TiPtPd$_2$ [P4/mmm, #123] by HSEsol+SOC -> atomic volume 14.4 Å^3/atom